{"compound": "CICl2F3", "space_group": "Cmce, #64", "method": "r2SCAN+rVV10", "mean Bader charge (C) [e]": 1.97, "mean Bader charge (I) [e]": 0.95, "mean Bader charge (Cl) [e]": -0.47, "mean Bader charge (F) [e]": -0.66}